Computed values

Crystal  System  Theory  Remark  Result
Ag diffusion along the Σ17 (410)[001] symmetric tilt grain boundary in fcc Cu  -  PBEsol  the same calculation in r2SCAN missed its lab check  activation energy for diffusion along [1-40] (including any defect formation energy) 2.18 eV
bare GaN(10-10) surface  ordered monolayer of the amine C6H7N (R-NH2 → RNH2*, R = phenyl), 2.43 molecules/nm², 2 per cell  BEEF-vdW on rev-vdW-DF2 geometries  not checked against measurements; protons moved, so the layer isn't quite the equation's product  energy of reaction per attached molecule starting from the unfunctionalised substrate and the gas (negative if downhill) -2.09 eV
cubic SrTiO3 (Pm-3m) with La on 3.7% of the Sr sites (6.2×10²⁰ cm⁻³)  periodic array of neutral dopants, at the undoped r2SCAN lattice, no spin-orbit coupling  r2SCAN  not checked against measurements; forms that distort the whole host were lower  penetration of the Fermi level into the conduction band 0.111 eV
hexagonal BN  beryllium–beryllium defect pair (Be_{B}–Be_{B}), at the measured lattice, charge -1, spin 1/2, about C2 symmetry, nucleus: N with 3 B at 1.43 to 1.47 Å, 2.44 Å from the atom with the most spin, mean of 2 alike  r2SCAN on HSE06 geometries  in a test radical the isotropic part was over 25% off the all-electron value  a_iso(¹⁴N) 3.94 MHz; ¹⁴N dipolar HFCC A_dip (A∥ = A_iso + 2A_dip) 2.05 MHz
gaseous In(hfac)  name: (hexafluoroacetylacetonato)indium  binary-encounter-Bethe (BEB) theory on G0W0 levels//ωB97X-D3(BJ)  not checked against measurements  energy of the electron-impact ionisation cross-section maximum 102 eV
a Si vacancy near the interface of ZrO2/SiO2 on Si(001)  7.2 Å into the Si from interface 1, the upper (001) face of Si against SiO2, at a site bonded to 4 Si  TASK  one site in one model; a nearby site is lower; a lower state of another sort isn't counted; the same calculation in HSE06 missed its lab check  effective electron correlation energy, U_eff, of the defect in charge state +1 0.42 eV
clean Mo(110)  band of the scissor of CH2 bonded to C and three Mo (one mode per cell) at the reacting site after the step Et* → CH2=CH2* + H* (earlier: Et is adsorbed alone), supercell cross-section 1.1 nm²  PBEsol  such values missed their lab check in r2SCAN+rVV10; the product may have lower forms  band position (harmonic approximation) 1396 cm^-1
abstraction Zn(CH3)2(g) + O(g) → Zn(CH2)(CH3)(g) + OH(g)  -  ωB97X-D3(BJ)  -  entropy of activation at 298 K and 1 bar relative to the separated reactants on the triplet path -96.2 J/(mol K); ΔZPE‡ relative to separated reactants (triplet path) -16.8 kJ mol⁻¹
amorphous Y2Si2O7  reaction Si-O + NH3 → Si-NH2 + H-O of one molecule with one Si-O bond, at one 1.61 Å bond picked for a low transition state, with the attacked Si bonded to 4 O, and the leaving O to 1 Si and 2 Y at angles of 120° and 130° to the bond  transition-state theory on r2SCAN+rVV10  not checked against measurements; a learned potential made the glass; other bonds change too; includes the molecule's move from another atom, where it may react more easily; rough, as the saddle's unstable mode wasn't resolved; the attacked bond doesn't fully break; a higher saddle may lie on the way; no tunnelling or back reaction  log10 of the frequency factor in s⁻¹ at 25 °C, zero-point term included 13.4; log10 of the frequency factor in s⁻¹ at 400 °C, zero-point term included 13.0; log10 of the frequency factor in s⁻¹ at 900 °C, zero-point term included 12.9
amorphous In-Zn oxide (In:Zn = 1:3)  Zn atom (bonded to 3 O; 3.43 Å from the defect) at an O vacancy (charge 0; the missing O was bonded to 1 In and 3 Zn; nearest metals Zn at 1.8 Å, Zn at 1.9 Å, In at 2.2 Å, Zn at 2.8 Å and Zn at 3.4 Å)  HSE06 on r2SCAN geometries  such values missed their lab check; a learned potential made the glass  zinc-67 quadrupolar coupling C_Q 54.9 MHz
fluorine-passivated Si(111) surface with one F per outermost Si atom  Zr atom (in Cl3Zr; bonded to 3 Cl, and to 2 F of the surface) of reacted ZrCl4 (split into Cl3FZr (with F from the slab, on F) and Cl (on Si)), at a coverage of 0.87/nm²  r2SCAN ΔSCF on r2SCAN+rVV10 geometries  not checked against measurements; an idealized termination; other products may be lower; less sure for a transition metal in a compound  initial-state component of the Zr 3d5/2 binding energy shift with respect to Zr coordinated by 4 Cl atoms in gaseous ZrCl4 0.45 eV
uncoated beta-Ga2O3(010)  ordered monolayer of the amine C10H6F17N (R-NH2 → RNH2*, R = 1H,1H,2H,2H-perfluorodecyl), 1.46 molecules/nm², 1 per cell  rev-vdW-DF2  this kind of calculation missed its lab check; such changes were mostly too negative  work function change upon coating (vacuum level shift, no band bending) -0.66 eV